Relaxed structures from a DFT study of these cases:
- a Si dangling bond (backed by two Si and one Ge) with As in place of the Si near the interface of SiO2 on Si0.5Ge0.5(001) strained to Si
- a Si dangling bond (backed by two Si and one Ge) near the interface of SiO2 on Si0.5Ge0.5(001) strained to Si

They can include metastable forms and reference structures, such as a clean host or a free molecule. Learned potentials proposed many of the starting structures, and made any amorphous part.

A periodic cell (AsGe44H5O69Si88, charge -2), relaxed in r2SCAN:
207
Lattice="10.8886 0 0 0 10.8886 0 0.5626 0.159 30.5215" pbc="T T T"
O 2.877 8.16 0.115
O 8.376 2.686 0.251
As 7.468 7.299 0.527
Si 4.388 4.14 0.649
Si 1.702 7.096 0.597
Si 3.952 9.31 0.64
Si 1.326 1.247 0.719
Si 7.287 1.559 0.78
Si 9.103 9.079 0.76
Si 9.42 3.814 0.873
Si 2.793 5.393 1.87
Ge 5.658 8.232 1.95
Si 8.304 5.544 2.011
Ge 0.128 8.232 1.958
Si 2.82 10.872 2.005
Ge 5.721 2.809 2.061
Si 8.272 10.815 2.114
Ge 0.099 2.644 2.174
Ge 4.215 6.762 3.3
Ge 4.22 1.388 3.368
Si 1.538 4.078 3.398
Ge 9.723 6.797 3.441
Si 1.491 9.55 3.425
Si 7.033 4.177 3.471
Si 6.898 9.553 3.494
Ge 9.614 1.266 3.561
Si 2.884 8.176 4.725
Si 2.889 2.767 4.787
Si 8.32 2.781 4.847
Ge 5.556 5.422 4.835
Si 8.317 8.199 4.79
Ge 0.174 5.384 4.854
Ge 0.145 10.801 4.925
Ge 5.535 10.886 4.872
Ge 1.557 1.377 6.225
Ge 6.976 1.392 6.245
Si 4.192 4.076 6.24
Ge 1.587 6.808 6.211
Ge 6.989 6.822 6.221
Si 4.153 9.499 6.217
Si 9.664 4.058 6.264
Si 9.611 9.48 6.274
Ge 5.586 2.772 7.648
Si 2.87 5.403 7.638
Si 8.298 5.394 7.611
Ge 0.153 8.167 7.629
Ge 5.578 8.209 7.624
Si 2.839 10.835 7.62
Si 8.286 10.849 7.633
Ge 0.16 2.739 7.661
Ge 4.179 1.349 9.007
Ge 9.642 6.764 9.021
Si 1.516 9.518 9.042
Si 6.955 9.538 9.047
Ge 9.625 1.342 9.058
Si 1.554 4.072 9.052
Si 6.992 4.087 9.052
Ge 4.2 6.801 9.054
Si 2.889 2.738 10.439
Ge 11.033 5.372 10.442
Si 2.855 8.205 10.439
Si 8.301 8.168 10.385
Ge 5.553 10.873 10.433
Si 8.305 2.753 10.459
Ge 5.605 5.402 10.46
Ge 11.02 10.825 10.465
Ge 1.567 1.34 11.841
Ge 1.551 6.764 11.835
Si 9.597 9.465 11.816
Si 4.163 9.562 11.842
Ge 6.924 1.387 11.864
Si 4.225 4.056 11.859
Si 9.66 4.057 11.873
Ge 7.014 6.802 11.859
Ge 11.075 2.725 13.242
Si 2.913 5.391 13.238
Ge 10.966 8.107 13.197
Ge 5.587 8.242 13.182
Si 8.224 10.786 13.165
Si 8.338 5.398 13.273
Si 2.863 10.869 13.309
Ge 5.565 2.784 13.363
Ge 9.609 1.238 14.489
Si 1.461 9.433 14.55
Si 1.597 4.064 14.641
Ge 4.263 6.843 14.609
Si 7.023 4.138 14.736
Ge 9.639 6.768 14.746
Si 6.914 9.53 14.664
Ge 4.165 1.387 14.813
Si 10.928 10.701 15.847
Si 8.377 2.647 15.952
Si 2.804 8.161 15.959
Ge 11.133 5.378 16.077
Ge 5.815 5.701 16.104
Si 8.266 8.227 16.066
Si 3.024 2.99 16.205
Ge 5.62 10.884 16.167
O 1.074 0.852 16.588
Si 10.083 3.597 17.227
Si 4.232 4.597 17.343
Si 7.323 1.154 17.409
Si 1.835 6.568 17.382
Si 3.986 9.591 17.35
Si 9.433 9.74 17.354
Si 0.806 1.991 17.703
O 2.302 2.636 17.703
Ge 6.948 7.167 17.761
O 3.073 5.628 17.922
O 8.415 10.918 17.927
H 3.082 10.533 18.073
O 5.018 3.966 18.633
H 9.662 3.982 18.589
O 6.819 1.997 18.727
O 1.117 7.194 18.714
O 9.995 8.952 18.695
Si 5.351 8.543 18.876
O 11.236 1.215 19.056
Si 6.329 3.395 19.373
O 7.555 4.466 19.437
Si 10.643 7.659 19.432
O 9.603 6.402 19.48
Si 8.014 6.025 19.644
O 5.953 9.833 19.738
O 4.768 7.525 20.047
Si 10.934 1.235 20.631
O 5.857 3.102 20.882
O 11.053 8.129 20.933
O 9.342 1.177 20.996
O 0.674 2.598 21.204
O 7.753 6.325 21.245
Si 5.651 10.402 21.224
O 4.654 0.783 21.289
O 0.707 10.773 21.258
O 3.267 2.967 21.526
Si 4.577 7.67 21.647
Si 4.729 2.339 21.736
O 1.601 4.968 21.914
Si 10.937 9.428 21.883
O 7.044 10.901 21.855
O 3.051 7.273 22.011
Si 8.603 0.252 22.115
Si 1.793 3.348 22.081
O 4.946 9.198 22.064
O 9.355 9.706 22.137
O 5.53 6.673 22.485
Si 7.028 6.109 22.68
Si 2.342 6.075 22.832
O 6.996 4.55 23.145
O 5.225 2.517 23.272
O 0.783 9.154 23.289
O 8.758 0.963 23.552
O 1.541 2.838 23.592
O 3.485 5.245 23.624
O 1.352 6.689 23.945
O 7.719 6.96 23.877
Si 6.215 3.495 24.107
H 1.983 3.266 24.334
Si 0.671 8.058 24.467
O 10.028 7.732 24.774
Si 8.116 1.21 25.008
O 7.225 2.561 24.951
O 5.342 4.349 25.171
Si 3.931 5.124 25.164
Si 8.587 7.21 25.221
O 7.215 10.804 25.427
O 2.744 4.236 25.829
O 4.073 6.586 25.821
O 1.371 8.619 25.791
O 9.351 1.45 26.021
O 8.72 5.806 26.03
O 7.964 8.366 26.177
O 5.45 8.847 26.218
Si 6.899 9.563 26.437
H 2.828 10.598 26.374
O 0.786 2.688 26.685
Si 4.566 7.67 26.926
Si 2.148 9.435 26.955
Si 2.064 3.568 27.142
Si 10.178 2.237 27.164
O 9.375 3.613 27.495
Si 9 5.198 27.513
O 3.263 8.398 27.556
O 3.182 2.625 27.816
O 5.347 4.169 27.923
O 6.946 10.187 27.931
O 5.442 6.847 28.015
O 1.664 4.759 28.139
O 10.246 6.038 28.148
O 1.093 9.949 28.066
O 5.425 1.461 28.244
O 10.361 1.177 28.377
O 7.646 5.386 28.366
Si 4.623 2.836 28.525
Si 6.057 5.469 28.623
Si 6.189 0.244 29.016
Si 0.606 5.549 29.078
Si 11.024 10.758 29.101
O 9.914 9.742 29.699
O 1.43 6.748 29.773
O 5.119 10.221 29.819
O 7.272 0.943 29.973
O 4.454 3.134 30.102
O 10.882 4.512 30.133
H 2.451 2.289 30.217
O 5.746 5.395 30.21
O 0.966 0.339 30.391

A periodic cell (AsGe44H5O69Si88, charge -1, net moment 1 μB), relaxed in r2SCAN:
207
Lattice="10.8886 0 0 0 10.8886 0 0.5626 0.159 30.5215" pbc="T T T"
O 2.876 8.154 0.128
O 8.372 2.684 0.257
As 7.466 7.286 0.519
Si 4.385 4.136 0.639
Si 1.698 7.086 0.59
Si 3.955 9.305 0.632
Si 1.317 1.235 0.706
Si 7.283 1.552 0.772
Si 9.105 9.072 0.754
Si 9.424 3.812 0.86
Si 2.795 5.389 1.87
Ge 5.662 8.22 1.946
Si 8.306 5.547 2.009
Ge 0.129 8.222 1.956
Si 2.818 10.87 1.999
Ge 5.717 2.803 2.054
Si 8.272 10.812 2.109
Ge 0.103 2.642 2.168
Ge 4.217 6.756 3.298
Ge 4.218 1.384 3.363
Si 1.536 4.077 3.398
Ge 9.724 6.793 3.442
Si 1.489 9.548 3.421
Si 7.025 4.174 3.466
Si 6.896 9.549 3.49
Ge 9.621 1.261 3.55
Si 2.884 8.175 4.725
Si 2.89 2.762 4.788
Si 8.324 2.773 4.839
Ge 5.556 5.424 4.836
Si 8.317 8.194 4.795
Ge 0.177 5.385 4.855
Ge 0.147 10.803 4.923
Ge 5.535 10.888 4.868
Ge 1.554 1.376 6.223
Ge 6.974 1.393 6.239
Si 4.193 4.076 6.239
Ge 1.585 6.81 6.209
Ge 6.984 6.821 6.221
Si 4.154 9.502 6.214
Si 9.664 4.058 6.258
Si 9.614 9.482 6.274
Ge 5.589 2.769 7.649
Si 2.873 5.411 7.639
Si 8.301 5.397 7.613
Ge 0.156 8.166 7.632
Ge 5.579 8.21 7.626
Si 2.841 10.841 7.621
Si 8.289 10.858 7.635
Ge 0.16 2.738 7.661
Ge 4.182 1.351 9.008
Ge 9.648 6.763 9.022
Si 1.516 9.521 9.043
Si 6.953 9.543 9.047
Ge 9.631 1.344 9.061
Si 1.552 4.075 9.051
Si 6.99 4.089 9.054
Ge 4.205 6.803 9.055
Si 2.89 2.741 10.439
Ge 11.034 5.375 10.445
Si 2.857 8.206 10.444
Si 8.303 8.168 10.385
Ge 5.554 10.881 10.438
Si 8.307 2.753 10.464
Ge 5.607 5.409 10.464
Ge 11.024 10.832 10.469
Ge 1.566 1.348 11.845
Ge 1.547 6.771 11.838
Si 9.598 9.472 11.814
Si 4.168 9.566 11.848
Ge 6.92 1.394 11.867
Si 4.225 4.063 11.861
Si 9.663 4.061 11.877
Ge 7.013 6.808 11.86
Si 2.913 5.401 13.245
Ge 10.964 8.111 13.201
Ge 5.589 8.242 13.189
Si 8.223 10.794 13.167
Ge 11.074 2.725 13.252
Si 8.342 5.407 13.278
Si 2.866 10.878 13.314
Ge 5.565 2.788 13.366
Ge 9.608 1.242 14.494
Si 1.596 4.069 14.646
Ge 4.269 6.846 14.615
Si 1.461 9.437 14.55
Si 7.023 4.142 14.737
Si 6.916 9.534 14.667
Ge 4.171 1.39 14.816
Ge 9.643 6.772 14.752
Si 10.934 10.71 15.853
Si 8.377 2.651 15.957
Si 2.805 8.162 15.962
Ge 11.133 5.38 16.084
Ge 5.817 5.704 16.112
Si 8.268 8.229 16.073
Si 3.025 2.991 16.211
Ge 5.62 10.884 16.172
O 1.08 0.868 16.579
Si 10.083 3.6 17.236
Si 4.235 4.597 17.349
Si 7.322 1.159 17.415
Si 1.835 6.573 17.387
Si 3.983 9.594 17.355
Si 9.439 9.744 17.361
Si 0.807 1.994 17.71
O 2.302 2.643 17.706
Ge 6.948 7.175 17.768
O 3.074 5.629 17.914
O 8.417 10.922 17.919
H 3.072 10.541 18.059
O 5.02 3.966 18.635
H 9.659 3.989 18.594
O 6.819 2.001 18.727
O 1.119 7.199 18.715
O 10.001 8.955 18.695
Si 5.349 8.548 18.884
O 11.232 1.204 19.049
Si 6.332 3.399 19.379
O 7.557 4.471 19.424
Si 10.646 7.662 19.439
O 9.605 6.407 19.474
Si 8.019 6.026 19.648
O 5.95 9.841 19.733
O 4.769 7.526 20.046
Si 10.938 1.234 20.631
O 5.865 3.107 20.887
O 11.055 8.13 20.937
O 9.347 1.179 20.996
O 0.684 2.601 21.183
O 7.754 6.324 21.243
Si 5.652 10.409 21.224
O 4.657 0.79 21.284
O 0.712 10.773 21.258
O 3.273 2.977 21.517
Si 4.577 7.673 21.65
Si 4.731 2.345 21.738
O 7.048 10.903 21.849
O 1.601 4.971 21.912
Si 10.94 9.431 21.889
O 3.052 7.274 22.009
Si 8.606 0.255 22.115
Si 1.797 3.351 22.072
O 4.945 9.203 22.059
O 9.358 9.709 22.136
O 5.534 6.679 22.484
Si 7.03 6.11 22.681
Si 2.344 6.076 22.832
O 6.997 4.552 23.145
O 5.224 2.521 23.273
O 0.782 9.155 23.295
O 8.757 0.964 23.552
O 1.542 2.829 23.578
O 3.488 5.245 23.621
O 1.357 6.69 23.947
O 7.727 6.961 23.873
Si 6.216 3.497 24.108
H 1.983 3.252 24.322
Si 0.675 8.057 24.471
O 10.034 7.726 24.784
Si 8.112 1.209 25.006
O 7.224 2.562 24.954
O 5.345 4.353 25.173
Si 3.93 5.121 25.162
Si 8.589 7.207 25.221
O 7.209 10.801 25.423
O 2.745 4.223 25.821
O 4.062 6.579 25.83
O 1.375 8.618 25.796
O 9.343 1.443 26.027
O 8.714 5.802 26.031
O 7.962 8.362 26.176
O 5.447 8.841 26.216
Si 6.896 9.558 26.428
H 2.825 10.603 26.386
O 0.782 2.68 26.684
Si 4.562 7.667 26.925
Si 2.15 9.434 26.959
Si 2.061 3.561 27.131
Si 10.174 2.231 27.163
O 9.375 3.608 27.502
Si 8.994 5.192 27.511
O 3.265 8.399 27.565
O 3.173 2.62 27.819
O 5.341 4.165 27.926
O 6.943 10.181 27.926
O 5.44 6.846 28.018
O 1.661 4.758 28.126
O 1.094 9.941 28.077
O 5.42 1.459 28.248
O 10.236 6.036 28.154
O 10.358 1.172 28.382
O 7.643 5.379 28.371
Si 4.614 2.832 28.521
Si 6.054 5.466 28.618
Si 6.188 0.238 29.006
Si 0.605 5.543 29.065
Si 11.016 10.75 29.098
O 9.903 9.73 29.698
O 1.429 6.74 29.771
O 5.122 10.215 29.818
O 7.271 0.932 29.972
O 4.442 3.129 30.103
O 10.891 4.505 30.129
H 2.44 2.267 30.195
O 5.744 5.391 30.21
O 0.943 0.322 30.408

A periodic cell (AsGe44H5O69Si88), relaxed in r2SCAN:
207
Lattice="10.8886 0 0 0 10.8886 0 0.5626 0.159 30.5215" pbc="T T T"
O 2.872 8.153 0.137
O 8.363 2.688 0.263
As 7.459 7.279 0.507
Si 4.379 4.136 0.624
Si 1.693 7.082 0.58
Si 3.955 9.307 0.621
Si 1.306 1.23 0.691
Si 9.103 9.07 0.748
Si 7.275 1.551 0.763
Si 9.421 3.816 0.847
Si 2.793 5.39 1.864
Ge 5.662 8.216 1.939
Ge 5.709 2.802 2.045
Si 8.301 5.554 2.005
Ge 0.126 8.219 1.951
Si 2.813 10.873 1.992
Si 8.268 10.816 2.104
Ge 0.102 2.647 2.158
Ge 4.216 6.754 3.291
Ge 4.214 1.385 3.356
Si 1.532 4.08 3.395
Ge 9.722 6.794 3.439
Si 1.482 9.55 3.414
Ge 9.624 1.261 3.538
Si 7.012 4.175 3.459
Si 6.891 9.549 3.484
Si 2.879 8.176 4.723
Si 2.887 2.761 4.787
Si 8.323 2.768 4.833
Ge 5.551 5.43 4.835
Si 8.314 8.192 4.799
Ge 0.177 5.391 4.853
Ge 0.144 10.808 4.919
Ge 5.53 10.894 4.862
Ge 1.546 1.38 6.22
Ge 6.965 1.397 6.233
Si 4.191 4.08 6.237
Ge 1.577 6.816 6.207
Ge 6.973 6.823 6.219
Si 4.153 9.508 6.21
Si 9.662 4.063 6.251
Si 9.615 9.488 6.273
Si 2.87 5.423 7.641
Si 8.3 5.406 7.614
Ge 0.155 8.169 7.636
Ge 5.575 8.213 7.628
Si 2.838 10.851 7.622
Si 8.289 10.87 7.638
Ge 0.157 2.74 7.662
Ge 5.587 2.77 7.651
Ge 4.181 1.356 9.01
Si 1.545 4.082 9.05
Ge 9.651 6.765 9.025
Si 1.511 9.528 9.045
Si 6.948 9.551 9.046
Ge 9.633 1.349 9.065
Si 6.984 4.095 9.056
Ge 4.206 6.809 9.058
Si 2.887 2.745 10.441
Si 2.855 8.209 10.45
Si 8.3 8.171 10.388
Ge 5.551 10.892 10.445
Si 8.305 2.756 10.47
Ge 5.604 5.419 10.47
Ge 11.032 5.383 10.451
Ge 11.024 10.843 10.475
Ge 1.539 6.781 11.843
Si 9.594 9.481 11.815
Ge 1.561 1.36 11.851
Ge 6.912 1.405 11.873
Si 4.22 4.072 11.864
Si 9.662 4.068 11.883
Ge 7.008 6.818 11.865
Si 4.169 9.572 11.855
Ge 10.957 8.118 13.209
Ge 5.586 8.247 13.199
Si 8.218 10.806 13.172
Ge 11.069 2.729 13.263
Si 2.909 5.414 13.252
Si 8.341 5.418 13.285
Si 2.864 10.89 13.321
Ge 5.56 2.796 13.372
Ge 9.603 1.249 14.501
Ge 4.268 6.852 14.623
Si 1.457 9.445 14.554
Si 1.591 4.078 14.653
Si 7.019 4.151 14.742
Si 6.913 9.542 14.672
Ge 4.171 1.397 14.823
Ge 9.641 6.781 14.76
Si 10.933 10.721 15.861
Si 8.373 2.66 15.965
Si 2.802 8.169 15.966
Ge 11.128 5.387 16.092
Ge 5.816 5.713 16.121
Si 8.265 8.237 16.081
Si 3.022 2.997 16.219
Ge 5.616 10.889 16.179
O 1.08 0.887 16.571
Si 10.079 3.608 17.245
Si 7.315 1.167 17.422
Si 4.233 4.602 17.358
Si 1.83 6.582 17.394
Si 3.977 9.602 17.361
Si 9.438 9.753 17.37
Si 0.804 2 17.717
O 2.298 2.654 17.709
Ge 6.946 7.185 17.777
O 3.069 5.636 17.91
O 8.413 10.931 17.915
H 3.06 10.554 18.049
O 5.017 3.972 18.639
H 9.652 4.001 18.6
O 6.812 2.008 18.729
O 1.116 7.21 18.717
O 10 8.962 18.697
Si 5.343 8.558 18.892
O 11.224 1.199 19.044
Si 6.328 3.406 19.388
O 7.553 4.479 19.417
Si 10.644 7.671 19.449
O 9.602 6.415 19.472
Si 8.019 6.03 19.656
O 5.946 9.853 19.731
O 4.764 7.531 20.045
Si 10.936 1.238 20.631
O 5.863 3.116 20.892
O 11.053 8.139 20.942
O 9.345 1.184 20.994
O 0.684 2.611 21.164
O 7.75 6.325 21.244
Si 5.649 10.417 21.227
O 4.655 0.799 21.282
O 0.712 10.78 21.259
O 3.27 2.985 21.513
Si 4.725 2.352 21.742
Si 4.572 7.678 21.652
O 7.047 10.908 21.846
O 1.597 4.979 21.904
Si 10.94 9.441 21.896
O 3.046 7.281 22.006
Si 8.604 0.262 22.117
Si 1.792 3.358 22.063
O 4.943 9.209 22.056
O 9.358 9.717 22.14
O 5.529 6.682 22.48
Si 7.024 6.113 22.684
Si 2.339 6.081 22.829
O 6.991 4.555 23.148
O 5.217 2.526 23.277
O 0.783 9.162 23.3
O 8.752 0.975 23.552
O 1.529 2.834 23.566
O 3.484 5.25 23.616
O 1.354 6.694 23.947
O 7.721 6.966 23.872
Si 6.21 3.501 24.112
H 1.971 3.252 24.312
Si 0.672 8.059 24.473
O 10.03 7.729 24.783
Si 8.104 1.212 25.006
O 7.216 2.565 24.96
O 5.338 4.358 25.176
Si 3.922 5.124 25.157
Si 8.586 7.209 25.217
O 7.205 10.801 25.419
O 2.737 4.224 25.814
O 4.051 6.58 25.833
O 1.368 8.617 25.802
O 9.333 1.441 26.032
O 8.71 5.801 26.026
O 7.958 8.359 26.178
O 5.441 8.841 26.213
Si 6.892 9.556 26.42
H 2.814 10.609 26.388
O 0.775 2.676 26.683
Si 4.556 7.67 26.922
Si 2.145 9.435 26.958
Si 2.055 3.56 27.121
Si 10.167 2.231 27.162
O 9.373 3.61 27.508
Si 8.989 5.193 27.503
O 3.263 8.405 27.569
O 3.168 2.619 27.813
O 5.337 4.167 27.926
O 6.94 10.178 27.922
O 5.433 6.85 28.02
O 1.659 4.754 28.123
O 1.092 9.938 28.086
O 5.418 1.462 28.247
O 10.229 6.039 28.153
O 10.352 1.175 28.387
O 7.64 5.383 28.371
Si 4.608 2.834 28.512
Si 6.051 5.47 28.609
Si 6.184 0.238 28.994
Si 0.602 5.544 29.051
Si 11.007 10.748 29.093
O 9.892 9.726 29.696
O 1.424 6.739 29.768
O 5.118 10.218 29.813
O 7.267 0.923 29.972
O 4.429 3.13 30.098
O 10.89 4.51 30.126
H 2.429 2.252 30.174
O 5.743 5.392 30.206
O 0.92 0.311 30.42

A periodic cell (AsGe44H5O69Si88, charge +1, net moment 1 μB), relaxed in r2SCAN:
207
Lattice="10.8886 0 0 0 10.8886 0 0.5626 0.159 30.5215" pbc="T T T"
O 2.87 8.151 0.142
O 8.363 2.684 0.265
As 7.452 7.267 0.498
Si 4.378 4.133 0.608
Si 1.692 7.077 0.568
Si 3.956 9.305 0.611
Si 1.302 1.218 0.675
Si 9.098 9.063 0.733
Si 7.276 1.543 0.75
Si 9.426 3.812 0.836
Si 2.797 5.388 1.865
Ge 0.122 8.215 1.945
Ge 5.664 8.211 1.932
Ge 5.705 2.795 2.037
Si 8.301 5.549 2
Si 2.813 10.87 1.986
Ge 0.109 2.641 2.149
Si 8.272 10.81 2.103
Ge 4.213 1.381 3.347
Ge 4.218 6.753 3.282
Si 1.533 4.075 3.385
Si 7.011 4.168 3.444
Ge 9.721 6.791 3.431
Si 1.483 9.545 3.4
Ge 9.63 1.261 3.526
Si 6.891 9.545 3.476
Si 2.881 8.172 4.726
Si 2.886 2.757 4.789
Si 8.322 2.764 4.833
Ge 5.555 5.43 4.832
Si 8.314 8.187 4.801
Ge 0.178 5.388 4.85
Ge 0.147 10.803 4.917
Ge 5.532 10.892 4.859
Ge 1.546 1.373 6.215
Ge 6.966 1.391 6.228
Si 4.195 4.079 6.228
Si 9.665 4.061 6.243
Ge 1.578 6.81 6.202
Ge 6.975 6.818 6.216
Si 4.156 9.508 6.204
Si 9.617 9.486 6.266
Si 2.875 5.42 7.648
Si 8.305 5.403 7.621
Ge 0.158 8.164 7.64
Ge 5.574 8.209 7.633
Si 2.843 10.848 7.629
Si 8.292 10.868 7.645
Ge 0.157 2.736 7.665
Ge 5.589 2.769 7.655
Ge 4.184 1.357 9.01
Si 1.547 4.077 9.047
Ge 9.653 6.765 9.026
Si 1.514 9.524 9.044
Si 6.949 9.546 9.045
Ge 9.635 1.347 9.066
Si 6.986 4.092 9.055
Ge 4.208 6.807 9.059
Si 8.3 8.168 10.399
Si 2.889 2.743 10.453
Si 8.305 2.753 10.482
Ge 5.609 5.418 10.48
Ge 11.037 5.382 10.46
Si 2.856 8.205 10.463
Ge 11.028 10.841 10.484
Ge 5.555 10.891 10.454
Si 9.598 9.479 11.819
Ge 1.563 1.355 11.857
Ge 6.913 1.403 11.88
Si 4.224 4.071 11.869
Si 9.665 4.067 11.886
Ge 1.542 6.776 11.851
Ge 7.01 6.814 11.874
Si 4.172 9.572 11.859
Ge 10.959 8.114 13.221
Ge 5.587 8.245 13.214
Si 8.221 10.803 13.182
Ge 11.071 2.725 13.277
Si 2.914 5.411 13.268
Si 8.346 5.416 13.3
Si 2.868 10.889 13.335
Ge 5.562 2.795 13.386
Ge 9.602 1.247 14.509
Ge 4.27 6.849 14.635
Si 1.461 9.442 14.561
Si 1.594 4.074 14.662
Si 6.918 9.539 14.682
Ge 4.174 1.395 14.833
Si 7.021 4.15 14.753
Ge 9.645 6.778 14.773
Si 10.937 10.721 15.87
Si 8.378 2.658 15.979
Si 2.804 8.168 15.979
Ge 11.133 5.382 16.107
Ge 5.821 5.714 16.135
Si 8.268 8.236 16.096
Si 3.025 2.994 16.234
Ge 5.62 10.886 16.19
O 1.082 0.898 16.561
Si 10.083 3.605 17.261
Si 7.319 1.165 17.436
Si 4.238 4.6 17.373
Si 1.834 6.58 17.41
Si 3.979 9.602 17.37
Si 9.446 9.751 17.386
Si 0.807 1.993 17.728
O 2.301 2.648 17.719
Ge 6.952 7.182 17.79
O 3.073 5.634 17.917
O 8.416 10.927 17.92
H 3.06 10.559 18.048
O 5.024 3.968 18.647
H 9.655 4 18.613
O 6.815 2.006 18.737
O 1.119 7.209 18.727
O 10.006 8.958 18.706
Si 5.344 8.557 18.904
O 11.222 1.177 19.039
Si 6.334 3.403 19.402
O 7.559 4.475 19.418
O 9.607 6.412 19.475
Si 10.648 7.668 19.465
Si 8.027 6.023 19.669
O 5.946 9.854 19.732
O 4.765 7.527 20.046
Si 10.94 1.23 20.633
O 5.869 3.114 20.904
O 9.35 1.18 20.994
O 11.056 8.136 20.955
O 0.694 2.61 21.14
Si 5.652 10.416 21.233
O 4.659 0.797 21.285
O 7.753 6.322 21.251
O 0.719 10.776 21.263
O 3.275 2.985 21.511
Si 4.726 2.349 21.75
Si 4.572 7.675 21.657
O 7.053 10.903 21.846
O 1.599 4.978 21.893
Si 10.946 9.441 21.909
O 3.045 7.28 22.005
Si 8.609 0.262 22.121
Si 1.792 3.358 22.052
O 4.947 9.205 22.056
O 9.365 9.719 22.151
O 5.529 6.676 22.479
Si 7.023 6.107 22.691
Si 2.337 6.078 22.824
O 6.993 4.55 23.152
O 5.216 2.523 23.285
O 0.791 9.161 23.311
O 8.751 0.982 23.553
O 1.517 2.83 23.551
O 3.483 5.247 23.611
O 1.352 6.686 23.943
O 7.717 6.964 23.876
Si 6.21 3.499 24.118
H 1.966 3.239 24.299
Si 0.673 8.05 24.475
O 10.03 7.723 24.781
Si 8.1 1.21 25.006
O 7.213 2.564 24.97
O 5.339 4.362 25.178
Si 3.92 5.121 25.151
Si 8.587 7.205 25.217
O 7.202 10.797 25.414
O 2.738 4.213 25.806
O 4.041 6.575 25.835
O 1.366 8.598 25.812
O 9.325 1.432 26.041
O 8.71 5.796 26.027
O 7.961 8.355 26.181
O 5.442 8.835 26.206
Si 6.892 9.55 26.411
H 2.806 10.604 26.382
O 0.773 2.668 26.679
Si 4.554 7.667 26.916
Si 2.146 9.428 26.956
Si 2.053 3.552 27.109
Si 10.165 2.226 27.16
O 9.376 3.606 27.515
Si 8.987 5.188 27.501
O 3.268 8.407 27.574
O 3.163 2.613 27.812
O 5.335 4.162 27.925
O 6.938 10.171 27.917
O 5.433 6.848 28.018
O 1.658 4.749 28.113
O 1.097 9.93 28.092
O 5.418 1.461 28.25
O 10.223 6.037 28.16
O 10.355 1.174 28.393
O 7.641 5.377 28.376
Si 4.603 2.831 28.504
Si 6.05 5.467 28.599
Si 6.186 0.232 28.982
Si 0.603 5.537 29.039
Si 11.005 10.741 29.086
O 9.885 9.719 29.688
O 1.427 6.731 29.762
O 5.121 10.215 29.812
O 7.269 0.912 29.969
O 4.419 3.126 30.094
O 10.902 4.506 30.127
H 2.423 2.232 30.151
O 5.743 5.391 30.202
O 0.907 0.293 30.43
